Simulation summary

DFT-PBEsol predicts that Ti diffusion along the Σ3(112)[1-10] symmetric tilt GB in bcc Mo (remark: the same calculation in r2SCAN missed its lab check) has an energy of the segregated solute minus that at its most stable site in bulk Mo of 0.11 eV.